Calculated properties

* W6PtAl (Pm-3), (001)-plane biaxial strain: +1%: GGA-PBE mean density of states in a window of roughly ±0.2 eV centred on E_F 0.441 states/eV per atom, elastic strain energy 5.906 meV atom⁻¹, mean in-plane stress (negative in compression) 5.975 GPa
* Ga3AlN4 (Pm), (001)-plane biaxial strain: -2%: revTPSS harmonic average of the effective mass of holes over crystal directions 0.514 mₑ
* Mg3ZnO4 (Pmm2), +0.75% biaxial strain in the (010) plane: GGA-PBEsol cell length a 3.518 Å, lattice parameter b 4.208 Å, lattice parameter c 6.070 Å, ρ 3.739 g/cm³, mean nearest-neighbor separation 2.022 Å, shortest O–neighbor distance in the first coordination shell 2.015 Å
* CuSn4 (Ccce), (001)-plane biaxial strain: -1%: GGA-PBE atomic volume 24.2 Å³ per atom
* In2GaYN4 (Pm), uniaxial strain ∥ [001]: +2%: GW (G0W0 from PBE) calculated minimum direct energy gap 1.147 eV
* Ta2As3 (C2/m): GGA-PBEsol heat of formation -0.39 eV atom⁻¹
* Ga3AlAs4 (Amm2): GFN1-xTB (tight binding) lowest q = 0 optical phonon frequency ν_opt (minus sign if imaginary) 42.78 cm⁻¹
* Sr3ZrTi2O9 (P-3m1): PET-OMAD-S (machine-learned potential) atomic volume 12.5 Å³ per atom